Computed values

ZnMg2O3 in Cc, No. 9 by r²SCAN => volume 12 Å³ per atom